DFT results

Q: What does PBEsol give for Cd₂ZnTe₃ (P3m1, No. 156)?
A: The volume is 31.8 Å3/atom.